Simulation summary

r²SCAN gives MgZnGe in P4/nmm, #129 an interband part of Im ε(ω) at a photon energy of 3 eV of 49 and an interband part of Im ε(ω) at a photon energy of 5 eV of 5.7.

r²SCAN predicts that LaRu2RhGa4 in R-3m has an interband part of Im ε(ω) at a photon energy of 0.5 eV of 49, an interband part of Im ε(ω) at a photon energy of 0.75 eV of 34, an interband part of Im ε(ω) at a photon energy of 1 eV of 27, an interband part of Im ε(ω) at a photon energy of 1.25 eV of 25, an interband part of Im ε(ω) at a photon energy of 1.5 eV of 20 and an interband part of Im ε(ω) at a photon energy of 2 eV of 15.

r²SCAN gives ScPt2Ge in Cmcm, #63 an interband part of Im ε(ω) at a photon energy of 3 eV of 16 and an interband part of Im ε(ω) at a photon energy of 5 eV of 9.9.

r²SCAN predicts that Sc2Se in Cmcm, #63 has an interband part of Im ε(ω) at a photon energy of 0.5 eV of 22, an interband part of Im ε(ω) at a photon energy of 0.75 eV of 19, an interband part of Im ε(ω) at a photon energy of 1 eV of 15, an interband part of Im ε(ω) at a photon energy of 1.25 eV of 14, an interband part of Im ε(ω) at a photon energy of 1.5 eV of 15 and an interband part of Im ε(ω) at a photon energy of 2 eV of 13.

r²SCAN predicts that Sc3RhAl3Ge2 in P-62m, #189 has an interband part of Im ε(ω) at a photon energy of 0.5 eV of 16, an interband part of Im ε(ω) at a photon energy of 0.75 eV of 7.0, an interband part of Im ε(ω) at a photon energy of 1 eV of 17, an interband part of Im ε(ω) at a photon energy of 1.25 eV of 22, an interband part of Im ε(ω) at a photon energy of 1.5 eV of 21 and an interband part of Im ε(ω) at a photon energy of 2 eV of 20.

r²SCAN predicts that Ba2Rh2Zn3 in C2/m, #12 has an interband part of Im ε(ω) at a photon energy of 3 eV of 9.1 and an interband part of Im ε(ω) at a photon energy of 5 eV of 4.1.

r²SCAN predicts that YHf2In4 in I4/mmm has an interband part of Im ε(ω) at a photon energy of 0.5 eV of 45, an interband part of Im ε(ω) at a photon energy of 0.75 eV of 46, an interband part of Im ε(ω) at a photon energy of 1 eV of 33, an interband part of Im ε(ω) at a photon energy of 1.25 eV of 24, an interband part of Im ε(ω) at a photon energy of 1.5 eV of 17 and an interband part of Im ε(ω) at a photon energy of 2 eV of 16.

r²SCAN gives Cu2Au3Ge in P4/mmm, #123 an interband part of Im ε(ω) at a photon energy of 0.5 eV of 82, an interband part of Im ε(ω) at a photon energy of 0.75 eV of 72, an interband part of Im ε(ω) at a photon energy of 1 eV of 50, an interband part of Im ε(ω) at a photon energy of 1.25 eV of 38, an interband part of Im ε(ω) at a photon energy of 1.5 eV of 22 and an interband part of Im ε(ω) at a photon energy of 2 eV of 14.

r²SCAN gives NaAgCu2Se2 in P-3m1, #164 an interband part of Im ε(ω) at a photon energy of 3 eV of 7.8 and an interband part of Im ε(ω) at a photon energy of 5 eV of 10.

r²SCAN gives Sr2Mg5Zn5 in Pmmm, #47 an interband part of Im ε(ω) at a photon energy of 3 eV of 8.8 and an interband part of Im ε(ω) at a photon energy of 5 eV of 2.3.

r²SCAN predicts that ScPdSn2 in I4/mmm, #139 has an interband part of Im ε(ω) at a photon energy of 3 eV of 15 and an interband part of Im ε(ω) at a photon energy of 5 eV of 7.1.

r²SCAN gives Ba2ScPt7As3 in I-4m2, #119 an interband part of Im ε(ω) at a photon energy of 0.5 eV of 57, an interband part of Im ε(ω) at a photon energy of 0.75 eV of 35, an interband part of Im ε(ω) at a photon energy of 1 eV of 32, an interband part of Im ε(ω) at a photon energy of 1.25 eV of 32, an interband part of Im ε(ω) at a photon energy of 1.5 eV of 26 and an interband part of Im ε(ω) at a photon energy of 2 eV of 16.